Relaxed structures from a DFT study of interstitial Zn at the Al core of the 30° Shockley partial in AlAs (F-43m)

They can include metastable forms and reference structures, such as a clean host or a free molecule. Learned potentials proposed many of the starting structures, and made any amorphous part.

The defect in the perfect supercell (Al288As288Zn, charge +1, net moment 1 μB), relaxed in r2SCAN:
577
Lattice="20.8685 -19.675 0 20.8685 19.675 0 0 0 16.0646" pbc="T T T"
Al 20.868 -19.659 0
As 20.869 -17.207 0
Al 23.19 -16.389 0
As 16.23 -13.932 0
As 23.187 -13.933 0
Al 18.549 -13.112 0
Al 25.507 -13.113 0
As 11.595 -10.657 0
As 18.55 -10.655 0
As 25.505 -10.656 0
Al 13.914 -9.836 0
Al 20.868 -9.835 0
Al 27.823 -9.837 0
As 13.913 -7.377 0
As 20.868 -7.377 0
As 27.823 -7.378 0
Al 9.285 -6.559 0
Al 16.233 -6.558 0
Al 23.186 -6.558 0
Al 30.139 -6.558 0
As 9.281 -4.1 -0.001
As 16.232 -4.099 0
As 23.186 -4.099 0
As 30.139 -4.099 0
As 37.076 -4.103 0
Al 11.601 -3.279 0
Al 18.551 -3.281 0
Al 25.504 -3.281 0
Al 32.453 -3.277 0
Al 4.764 -3.235 0
As 4.651 -0.793 0
As 11.595 -0.82 0
As 18.55 -0.821 0
As 25.505 -0.822 0
As 32.458 -0.819 0
As 39.414 -0.795 0
Al 6.976 0.016 0
Al 13.914 -0.003 0
Al 20.868 -0.004 0
Al 27.822 -0.002 0
Al 34.772 0.006 0
As 6.962 2.471 0
As 13.91 2.456 0
As 20.868 2.456 0
As 27.825 2.458 0
As 34.779 2.463 0
Al 9.282 3.285 0
Al 16.228 3.269 0
Al 23.188 3.269 0
Al 30.142 3.278 0
Al 37.095 3.287 0
As 9.276 5.743 0
As 16.223 5.728 0
As 23.19 5.731 0
As 30.144 5.738 0
Al 18.541 6.533 -0.001
Al 25.509 6.548 0
Al 11.594 6.559 0
Al 32.462 6.559 0
As 11.591 9.018 0
As 18.528 8.995 0
As 25.512 9.011 0
Al 20.869 9.701 0
Al 13.908 9.834 0
Al 27.833 9.831 -0.001
As 20.87 12.217 -0.001
As 13.905 12.295 0
As 27.832 12.293 -0.001
Al 16.217 13.113 -0.001
Zn 20.866 14.755 0.006
As 23.261 15.6 -0.001
Al 18.49 16.439 0
Al 19.707 -16.388 2.009
As 19.709 -13.932 2.008
As 26.665 -13.933 2.008
Al 15.07 -13.113 2.008
Al 22.028 -13.112 2.008
As 15.072 -10.655 2.007
As 22.027 -10.655 2.008
As 28.982 -10.656 2.008
Al 10.438 -9.838 2.008
Al 17.391 -9.835 2.008
Al 24.346 -9.836 2.008
As 10.438 -7.379 2.008
As 17.391 -7.377 2.008
As 24.345 -7.378 2.008
As 31.299 -7.378 2.008
Al 12.757 -6.557 2.008
Al 19.709 -6.558 2.008
Al 26.663 -6.558 2.008
Al 33.614 -6.559 2.009
As 5.822 -4.103 2.026
As 12.756 -4.099 2.008
As 19.709 -4.099 2.008
As 26.663 -4.1 2.007
As 33.612 -4.099 2.009
Al 8.141 -3.275 2.014
Al 15.075 -3.28 2.008
Al 22.027 -3.281 2.008
Al 28.979 -3.279 2.008
Al 35.921 -3.27 2.013
As 1.162 -0.796 2.01
As 8.121 -0.817 2.009
As 15.072 -0.821 2.008
As 22.027 -0.822 2.008
As 28.982 -0.82 2.008
As 35.934 -0.815 2.008
Al 3.491 0.014 2.015
Al 10.441 0.002 2.009
Al 17.391 -0.004 2.008
Al 24.346 -0.004 2.008
Al 31.298 0.001 2.008
Al 38.244 0.015 2.013
As 3.481 2.467 2.009
As 10.435 2.46 2.008
As 17.389 2.456 2.008
As 24.347 2.455 2.008
As 31.302 2.46 2.008
As 38.256 2.468 2.009
Al 5.802 3.286 2.009
Al 12.754 3.277 2.008
Al 19.709 3.27 2.009
Al 26.665 3.274 2.008
Al 33.618 3.282 2.008
As 12.75 5.737 2.008
As 19.708 5.731 2.009
As 26.667 5.735 2.008
As 33.621 5.74 2.008
Al 22.032 6.532 2.014
Al 8.116 6.56 2.008
Al 15.068 6.551 2.009
Al 28.986 6.555 2.008
As 15.065 9.013 2.009
As 22.04 8.994 2.026
As 28.987 9.015 2.008
Al 10.431 9.837 2.008
Al 17.382 9.82 2.015
Al 24.358 9.819 2.01
As 17.369 12.287 2.01
As 24.361 12.286 2.023
Al 26.685 13.111 2.009
Al 19.679 13.075 2.057
As 19.671 15.603 2.071
Al 22.057 16.439 2.056
Al 20.868 -19.66 4.028
As 20.868 -17.207 4.018
Al 23.189 -16.388 4.018
As 16.23 -13.931 4.016
As 23.187 -13.932 4.016
Al 18.549 -13.112 4.016
Al 25.507 -13.113 4.016
As 11.595 -10.657 4.016
As 18.55 -10.655 4.016
As 25.505 -10.655 4.016
Al 13.914 -9.835 4.015
Al 20.868 -9.835 4.016
Al 27.823 -9.837 4.016
As 13.914 -7.377 4.016
As 20.868 -7.377 4.016
As 27.822 -7.378 4.016
Al 9.284 -6.559 4.017
Al 16.233 -6.558 4.016
Al 23.186 -6.558 4.016
Al 30.139 -6.558 4.016
As 9.287 -4.1 4.022
As 16.233 -4.099 4.016
As 23.186 -4.099 4.015
As 30.138 -4.099 4.016
As 37.069 -4.102 4.025
Al 4.654 -3.271 4.024
Al 11.605 -3.278 4.018
Al 18.551 -3.28 4.016
Al 25.503 -3.281 4.015
Al 32.452 -3.277 4.017
As 4.642 -0.816 4.019
As 11.597 -0.819 4.017
As 18.55 -0.822 4.016
As 25.505 -0.822 4.016
As 32.458 -0.819 4.016
As 39.411 -0.79 4.025
Al 6.965 0.005 4.017
Al 13.916 -0.001 4.016
Al 20.869 -0.005 4.016
Al 27.822 -0.002 4.016
Al 34.773 0.005 4.019
As 6.957 2.462 4.016
As 13.912 2.458 4.016
As 20.869 2.455 4.017
As 27.825 2.458 4.016
As 34.779 2.462 4.016
Al 9.277 3.281 4.016
Al 16.231 3.275 4.016
Al 23.189 3.267 4.018
Al 30.142 3.278 4.016
Al 37.094 3.287 4.017
As 9.274 5.739 4.016
As 16.229 5.735 4.017
As 23.192 5.726 4.022
As 30.144 5.738 4.016
Al 18.548 6.547 4.017
Al 25.509 6.549 4.017
Al 11.592 6.556 4.016
Al 32.462 6.559 4.016
As 11.59 9.016 4.016
As 18.547 9.011 4.019
As 25.511 9.011 4.019
Al 13.906 9.833 4.018
Al 20.865 9.818 4.024
Al 27.831 9.833 4.017
As 13.904 12.294 4.017
As 20.878 12.285 4.033
As 27.832 12.293 4.019
Al 16.217 13.112 4.028
Al 23.194 13.111 4.024
As 23.201 15.571 4.032
Al 18.482 16.444 4.119
Al 19.707 -16.387 6.026
As 19.709 -13.931 6.024
As 26.665 -13.935 6.024
Al 15.07 -13.111 6.023
Al 22.028 -13.112 6.024
As 15.072 -10.654 6.023
As 22.027 -10.655 6.024
As 28.982 -10.657 6.024
Al 10.438 -9.839 6.024
Al 17.391 -9.835 6.024
Al 24.346 -9.836 6.024
As 10.438 -7.38 6.025
As 17.391 -7.377 6.024
As 24.345 -7.378 6.024
As 31.297 -7.379 6.024
Al 12.758 -6.558 6.024
Al 19.71 -6.558 6.024
Al 26.663 -6.559 6.024
Al 33.612 -6.559 6.026
As 5.804 -4.1 6.027
As 12.759 -4.099 6.026
As 19.71 -4.099 6.024
As 26.662 -4.1 6.023
As 33.606 -4.1 6.028
Al 8.125 -3.277 6.026
Al 15.077 -3.279 6.025
Al 22.028 -3.281 6.024
Al 28.977 -3.279 6.023
Al 35.916 -3.274 6.035
As 1.162 -0.815 6.027
As 8.119 -0.819 6.025
As 15.073 -0.82 6.024
As 22.028 -0.822 6.024
As 28.982 -0.82 6.023
As 35.935 -0.816 6.026
Al 3.483 0.007 6.027
Al 10.439 0.001 6.024
Al 17.392 -0.002 6.024
Al 24.347 -0.006 6.025
Al 31.298 0.001 6.024
Al 38.246 0.02 6.035
As 3.479 2.463 6.025
As 10.435 2.46 6.024
As 17.39 2.457 6.024
As 24.349 2.453 6.026
As 31.302 2.46 6.023
As 38.255 2.474 6.028
Al 5.799 3.283 6.025
Al 12.754 3.278 6.024
Al 19.709 3.273 6.024
Al 26.666 3.275 6.024
Al 33.618 3.282 6.024
As 12.751 5.737 6.024
As 19.709 5.734 6.025
As 26.668 5.735 6.025
As 33.622 5.74 6.023
Al 22.029 6.547 6.026
Al 8.115 6.559 6.024
Al 15.069 6.554 6.025
Al 28.987 6.555 6.024
As 15.068 9.014 6.025
As 22.031 9.01 6.027
As 28.988 9.015 6.025
Al 10.43 9.836 6.025
Al 17.385 9.83 6.027
Al 24.35 9.83 6.025
As 17.386 12.292 6.027
As 24.352 12.292 6.027
Al 19.7 13.11 6.034
Al 26.673 13.115 6.025
As 19.715 15.572 6.042
Al 22.03 16.406 6.034
Al 20.865 -19.666 8.032
As 20.868 -17.211 8.032
Al 23.188 -16.39 8.032
As 16.229 -13.927 8.032
As 23.187 -13.934 8.032
Al 18.549 -13.111 8.032
Al 25.506 -13.114 8.032
As 11.596 -10.658 8.032
As 18.55 -10.654 8.032
As 25.505 -10.656 8.032
Al 13.914 -9.836 8.032
Al 20.869 -9.835 8.032
Al 27.823 -9.837 8.032
As 13.915 -7.378 8.032
As 20.869 -7.377 8.032
As 27.821 -7.379 8.032
Al 9.281 -6.559 8.032
Al 16.234 -6.558 8.032
Al 23.187 -6.558 8.032
Al 30.137 -6.559 8.032
As 9.281 -4.1 8.032
As 16.235 -4.099 8.032
As 23.187 -4.1 8.032
As 30.133 -4.1 8.032
As 37.093 -4.099 8.032
Al 4.645 -3.276 8.032
Al 11.6 -3.278 8.032
Al 18.553 -3.28 8.032
Al 25.504 -3.282 8.032
Al 32.445 -3.277 8.032
As 4.641 -0.818 8.032
As 11.596 -0.82 8.032
As 18.551 -0.821 8.032
As 25.506 -0.824 8.032
As 32.457 -0.818 8.032
As 39.416 -0.814 8.032
Al 6.962 0.003 8.032
Al 13.915 -0.001 8.032
Al 20.869 -0.004 8.032
Al 27.823 -0.002 8.032
Al 34.771 0.006 8.032
As 6.957 2.461 8.032
As 13.912 2.458 8.032
As 20.869 2.456 8.032
As 27.826 2.457 8.032
As 34.778 2.463 8.032
Al 9.277 3.28 8.032
Al 16.231 3.275 8.032
Al 23.188 3.272 8.032
Al 30.143 3.278 8.032
Al 37.092 3.293 8.032
As 9.274 5.739 8.032
As 16.23 5.736 8.032
As 23.19 5.733 8.032
As 30.145 5.737 8.032
Al 11.592 6.557 8.032
Al 18.548 6.551 8.032
Al 25.508 6.552 8.032
Al 32.463 6.558 8.032
As 11.591 9.016 8.032
As 18.549 9.013 8.032
As 25.51 9.014 8.032
Al 13.907 9.834 8.032
Al 20.867 9.828 8.032
Al 27.829 9.834 8.032
As 13.907 12.295 8.032
As 20.871 12.291 8.031
As 27.829 12.295 8.032
Al 16.221 13.116 8.032
Al 23.189 13.115 8.031
As 23.193 15.575 8.031
Al 18.538 16.404 8.033
Al 19.707 -16.387 10.038
As 19.709 -13.931 10.04
As 26.665 -13.935 10.04
Al 15.07 -13.111 10.041
Al 22.028 -13.112 10.04
As 15.072 -10.654 10.041
As 22.027 -10.655 10.04
As 28.982 -10.657 10.04
Al 10.438 -9.839 10.039
Al 17.391 -9.835 10.04
Al 24.346 -9.836 10.04
As 10.439 -7.38 10.038
As 17.391 -7.377 10.04
As 24.345 -7.378 10.04
As 31.298 -7.379 10.04
Al 12.758 -6.558 10.039
Al 19.71 -6.558 10.04
Al 26.663 -6.559 10.04
Al 33.613 -6.559 10.038
As 5.805 -4.1 10.037
As 12.759 -4.099 10.038
As 19.71 -4.099 10.04
As 26.662 -4.1 10.041
As 33.607 -4.1 10.037
Al 8.126 -3.277 10.038
Al 15.077 -3.279 10.039
Al 22.028 -3.281 10.04
Al 28.977 -3.279 10.041
Al 35.917 -3.274 10.03
As 1.162 -0.815 10.037
As 8.119 -0.819 10.039
As 15.073 -0.82 10.04
As 22.028 -0.822 10.04
As 28.982 -0.82 10.041
As 35.935 -0.816 10.039
Al 3.483 0.007 10.037
Al 10.439 0.001 10.04
Al 17.392 -0.002 10.04
Al 24.347 -0.006 10.039
Al 31.298 0.001 10.04
Al 38.246 0.019 10.03
As 3.479 2.463 10.04
As 10.435 2.46 10.04
As 17.39 2.457 10.04
As 24.349 2.453 10.038
As 31.302 2.46 10.041
As 38.255 2.473 10.037
Al 5.799 3.283 10.04
Al 12.754 3.278 10.04
Al 19.709 3.273 10.04
Al 26.666 3.274 10.039
Al 33.618 3.282 10.04
As 12.751 5.737 10.04
As 19.709 5.734 10.039
As 26.668 5.735 10.039
As 33.622 5.74 10.04
Al 22.029 6.547 10.038
Al 8.115 6.559 10.04
Al 15.069 6.554 10.04
Al 28.987 6.555 10.039
As 15.068 9.015 10.04
As 22.032 9.009 10.036
As 28.988 9.015 10.039
Al 10.43 9.836 10.04
Al 17.385 9.83 10.037
Al 24.35 9.83 10.038
As 17.386 12.292 10.037
As 24.352 12.292 10.036
Al 19.7 13.111 10.029
Al 26.673 13.115 10.038
As 19.714 15.572 10.024
Al 22.03 16.406 10.029
Al 18.484 16.442 11.95
Al 20.868 -19.661 12.036
As 20.868 -17.207 12.047
Al 23.189 -16.389 12.046
As 16.23 -13.931 12.048
As 23.187 -13.932 12.048
Al 18.549 -13.112 12.048
Al 25.507 -13.113 12.048
As 11.595 -10.657 12.048
As 18.55 -10.655 12.048
As 25.505 -10.656 12.048
Al 13.914 -9.835 12.048
Al 20.868 -9.835 12.048
Al 27.823 -9.837 12.048
As 13.914 -7.377 12.048
As 20.868 -7.377 12.048
As 27.822 -7.378 12.048
Al 9.284 -6.559 12.046
Al 16.233 -6.558 12.048
Al 23.186 -6.558 12.048
Al 30.139 -6.558 12.048
As 9.287 -4.1 12.042
As 16.233 -4.099 12.048
As 23.186 -4.099 12.048
As 30.138 -4.099 12.049
As 37.07 -4.102 12.04
Al 4.654 -3.27 12.04
Al 11.605 -3.278 12.046
Al 18.551 -3.281 12.048
Al 25.503 -3.281 12.049
Al 32.452 -3.277 12.047
As 4.642 -0.816 12.045
As 11.597 -0.819 12.047
As 18.55 -0.822 12.048
As 25.505 -0.822 12.048
As 32.458 -0.819 12.048
As 39.411 -0.791 12.04
Al 6.965 0.005 12.047
Al 13.916 -0.001 12.048
Al 20.869 -0.005 12.048
Al 27.822 -0.001 12.048
Al 34.773 0.005 12.046
As 6.957 2.462 12.048
As 13.912 2.459 12.048
As 20.869 2.455 12.047
As 27.825 2.458 12.048
As 34.779 2.462 12.048
Al 9.277 3.281 12.048
Al 16.231 3.275 12.048
Al 23.189 3.267 12.045
Al 30.142 3.278 12.048
Al 37.094 3.287 12.047
As 9.274 5.739 12.048
As 16.229 5.735 12.048
As 23.192 5.726 12.042
As 30.144 5.738 12.048
Al 18.548 6.547 12.047
Al 25.51 6.549 12.046
Al 11.592 6.557 12.048
Al 32.462 6.559 12.048
As 11.59 9.016 12.048
As 18.547 9.011 12.045
As 25.512 9.011 12.044
Al 13.907 9.833 12.046
Al 20.866 9.817 12.039
Al 27.832 9.832 12.046
As 13.905 12.294 12.047
As 20.878 12.283 12.028
As 27.832 12.293 12.044
Al 16.218 13.112 12.037
Al 23.195 13.111 12.038
As 23.202 15.571 12.029
As 5.822 -4.103 14.038
Al 8.141 -3.275 14.049
Al 3.491 0.013 14.049
Al 22.032 6.532 14.049
As 22.04 8.994 14.038
Al 17.382 9.821 14.049
As 24.363 12.284 14.038
Al 19.683 13.074 14.005
As 19.674 15.6 13.996
Al 22.058 16.436 14.006
Al 19.707 -16.388 14.055
As 19.709 -13.932 14.056
As 26.666 -13.933 14.056
Al 15.07 -13.113 14.056
Al 22.028 -13.113 14.056
As 15.072 -10.655 14.056
As 22.027 -10.655 14.056
As 28.983 -10.656 14.056
Al 10.438 -9.838 14.056
Al 17.391 -9.835 14.056
Al 24.346 -9.836 14.056
As 10.438 -7.379 14.056
As 17.391 -7.377 14.056
As 24.345 -7.378 14.056
As 31.299 -7.378 14.056
Al 12.757 -6.557 14.056
Al 19.709 -6.558 14.056
Al 26.663 -6.558 14.056
Al 33.614 -6.559 14.055
As 12.756 -4.099 14.056
As 19.709 -4.099 14.056
As 26.663 -4.1 14.056
As 33.612 -4.099 14.056
Al 15.075 -3.28 14.056
Al 22.027 -3.281 14.056
Al 28.979 -3.279 14.056
Al 35.921 -3.27 14.051
As 1.161 -0.797 14.054
As 8.121 -0.817 14.055
As 15.072 -0.821 14.056
As 22.027 -0.822 14.056
As 28.982 -0.82 14.056
As 35.934 -0.815 14.056
Al 10.441 0.002 14.055
Al 17.391 -0.004 14.056
Al 24.346 -0.004 14.056
Al 31.298 0.001 14.056
Al 38.244 0.015 14.051
As 3.48 2.467 14.055
As 10.435 2.461 14.056
As 17.389 2.456 14.056
As 24.347 2.455 14.056
As 31.302 2.46 14.056
As 38.256 2.468 14.056
Al 5.802 3.286 14.055
Al 12.754 3.278 14.056
Al 19.709 3.27 14.055
Al 26.665 3.275 14.056
Al 33.618 3.282 14.056
As 12.751 5.737 14.056
As 19.708 5.731 14.055
As 26.667 5.735 14.055
As 33.621 5.74 14.056
Al 8.116 6.56 14.056
Al 15.069 6.551 14.055
Al 28.986 6.555 14.056
As 15.066 9.013 14.055
As 28.987 9.015 14.055
Al 10.431 9.837 14.056
Al 24.358 9.818 14.054
As 17.371 12.288 14.054
Al 26.686 13.111 14.054
Al 23.247 13.074 16.062
